Computed values

r2SCAN+rVV10 run on P21/c Hf0.5Zr0.5O2 with 6.25% of the cations replaced by Al and 6.25% by Ta, epitaxially strained to the (001) plane of the polar phase at +2% biaxial strain, in its own lowest-energy orientation, single Hf14Zr14Al2Ta2O64 SQS finished: density = 7.881 g/cm³, effective polar phonon frequency = 344 cm-1
r2SCAN+rVV10 run on polar orthorhombic (Pca21) HfO2 with Sn on 25% of the cation sites, stress-free, one quasi-random Hf24Sn8O64 cell finished: density = 9.743 g/cm³, effective polar phonon frequency = 293 cm-1
r2SCAN+rVV10 run on Sc-doped wurtzite GaN with Sc on 20.8% of cation sites, zero stress, one Ga38Sc10N48 special quasirandom structure (SQS) finished: density = 5.488 g/cm³, effective polar phonon frequency (perpendicular to c) = 545 cm-1, effective polar phonon frequency (along c) = 493 cm-1
PBEsol run on Al3Ru2 (No. 139), randomly placed Ru atoms on Al sites, Al-site fraction 20%, overall site fraction 12.0/100 (remark: a cell changed shape, which a film might not allow) finished: density = 8.06 g/cm³, volume change from the perfect crystal with as many sites (uncertain by 0.5 points or more) = 0.2 %
r2SCAN+rVV10 run on cation-deficient wurtzite Al0.75Sc0.25N with 6.25% of cation sites vacant to compensate Ti on 18.8% of cation sites, zero stress, one Al24Sc12Ti9N48 special quasirandom structure (SQS) finished: density = 3.507 g/cm³, effective polar phonon frequency (perpendicular to c) = 595 cm-1, effective polar phonon frequency (along c) = 383 cm-1
r2SCAN+rVV10 run on polar orthorhombic (Pca21) HfO2 with Ca on 6.25% of the cation sites and compensating vacancies on 3.12% of the O sites, (001) film at 0% biaxial strain, one quasi-random Hf30Ca2O62 cell finished: density = 9.966 g/cm³, effective polar phonon frequency = 305 cm-1
r2SCAN+rVV10 run on monoclinic (P21/c) Hf0.5Zr0.5O2 with Y on 6.25% of the cation sites, Gd on 6.25% of the cation sites and compensating vacancies on 3.12% of the O sites, stress-free, one quasi-random Hf14Zr14Y2Gd2O62 cell finished: density = 7.713 g/cm³, effective polar phonon frequency = 336 cm-1
PBEsol run on CaAl4 (No. 139), randomly placed Al atoms on Ca sites, Ca-site fraction 30%, overall site fraction 6.0/100 (remark: the lattice partly rebuilt itself on relaxing; a cell changed shape, which a film might not allow) finished: density = 2.41 g/cm³, volume change from the perfect crystal with as many sites (uncertain by 0.5 points or more) = -4.1 %
r2SCAN+rVV10 run on Nd-doped polar orthorhombic ZrO2 (Pca2₁) with Nd on 12.5% of cation sites and charge-compensating vacancies on 3.12% of O sites, zero stress, one Zr28Nd4O62 special quasirandom structure (SQS) (remark: the polar phase is strongly distorted) finished: density = 6.129 g/cm³, effective polar phonon frequency = 260 cm-1
rev-vdW-DF2 run on solid Ga3(NMe2)3H6, molecular crystal, space group P21/c, Z = 4 in the primitive cell finished: density = 1.621 g/cm³, lattice constant along the unique axis = 8.685 Å, lowest optical phonon wavenumber at Γ = 18 cm-1
r2SCAN+rVV10 run on Mg/Ti co-substituted wurtzite AlN with cation-site fractions of 16.7% Mg and 16.7% Ti, (0001) epitaxial film, 0% biaxial strain, alloy modeled by one Al32Mg8Ti8N48 SQS finished: density = 3.324 g/cm³, effective polar phonon frequency (perpendicular to c) = 627 cm-1, effective polar phonon frequency (along c) = 549 cm-1
r2SCAN+rVV10 run on Y-doped wurtzite Al0.67Sc0.33N with Y on 8.33% of cation sites, zero stress, one Al28Sc16Y4N48 special quasirandom structure (SQS) finished: density = 3.598 g/cm³, effective polar phonon frequency (perpendicular to c) = 581 cm-1, effective polar phonon frequency (along c) = 462 cm-1
r2SCAN+rVV10 run on monoclinic (P21/c) Hf0.5Zr0.5O2 with Sc on 6.25% of the cation sites and W on 3.12% of the cation sites, stress-free, one quasi-random Zr15Hf14Sc2WO64 cell finished: density = 7.775 g/cm³, effective polar phonon frequency = 346 cm-1
PBEsol run on TiC (No. 225), randomly placed O atoms on C sites, C-site fraction 12%, overall site fraction 5.8/100 finished: density = 5.06 g/cm³, volume change from the perfect crystal with as many sites (uncertain by 0.5 points or more) = -0.2 %
rev-vdW-DF2 run on solid Ga(CH2tBu)2(acac) (CH2tBu has SMILES CC(C)(C)[CH2-]), molecular crystal, sp. gr. P-1, Z(primitive) = 2, assumed isotypic with the In analogue finished: density = 1.250 g/cm³
PBEsol run on TiSi2 (Cmcm), randomly placed Ti vacancies, 3.0 per 100 lattice sites, or 9% of the Ti sites finished: density = 4.01 g/cm³, volume change from the perfect crystal with as many sites (uncertain by 0.5 points or more) = -1.2 %
PBEsol run on Ti (P63/mmc), randomly placed P atoms on Ti sites, 6.2 per 100 lattice sites (remark: many defects may have changed form on relaxing; a cell changed shape, which a film might not allow) finished: density = 4.79 g/cm³, volume change from the perfect crystal with as many sites (uncertain by 0.5 points or more) = -2.9 %
r2SCAN+rVV10 run on monoclinic (P21/c) Hf0.5Zr0.5O2 with Al on 3.12% and Sc on 3.12% of cation sites and compensating vacancies on 1.56% of O sites, zero stress, one Hf15Zr15AlScO63 special quasirandom structure (SQS) finished: density = 7.728 g/cm³, effective polar phonon frequency = 347 cm-1
r2SCAN+rVV10 run on monoclinic Hf0.5Zr0.5O2 (P21/c) alloyed with Ge at 6.25% of the metal sites, epitaxially strained to the (111) plane of the polar phase at +3% biaxial strain, in its own lowest-energy orientation, single Hf15Zr15Ge2O64 SQS finished: density = 7.977 g/cm³, effective polar phonon frequency = 333 cm-1
r2SCAN+rVV10 run on tetragonal (P42/nmc) Hf0.5Zr0.5O2 with In on 12.5% of the cation sites and Ta on 12.5% of the cation sites, stress-free, one quasi-random Hf12Zr12In4Ta4O64 cell (remark: the tetragonal cell is distorted, and is tetragonal only on average) finished: density = 8.408 g/cm³, effective polar phonon frequency = 175 cm-1
r2SCAN+rVV10 run on monoclinic (P21/c) Hf0.5Zr0.5O2 with Lu on 6.25% of the cation sites and compensating vacancies on 1.56% of the O sites, clamped to the polar phase's (111) plane at +2% biaxial strain, in its own lowest orientation, one quasi-random Hf15Zr15Lu2O63 cell finished: density = 8.293 g/cm³, effective polar phonon frequency = 338 cm-1
r2SCAN+rVV10 run on amorphous HfSiO4, over 5 cells of 108 atoms (remark: a learned potential made the glass) finished: density = 5.44 g/cm³
r2SCAN+rVV10 run on t-HfO2 (space group P42/nmc) with uncompensated vacancies on 3.12% of the O sublattice, lattice-matched to the (111) plane of the polar phase at +2% biaxial strain, in its own lowest-energy orientation, Hf32O62 supercell (remark: the tetragonal cell is distorted, and is tetragonal only on average) finished: density = 10.430 g/cm³, effective polar phonon frequency = 224 cm-1
r2SCAN+rVV10 run on yttrium–gadolinium co-doped tetragonal HfO2 (P42/nmc), on 3.12% and 3.12% of cation sites respectively, with 1.56% of O sites vacant as compensation, zero stress, one Hf30YGdO63 special quasirandom structure (SQS) finished: density = 10.343 g/cm³, effective polar phonon frequency = 162 cm-1